When BiCrSnO₆ [P4₂nm] is calculated with r²SCAN+U, the average on-site IFC (Bi) is 449 N/m, the average on-site IFC (Cr) is 325 N/m, the average on-site IFC (Sn) is 398 N/m and the average on-site IFC (O) is 218 N/m.
When Ag₃PdF₇ [Cm] is calculated with r2SCAN, the specific isochoric heat capacity cv at T = 298 K is 0.430 kJ/(kg K).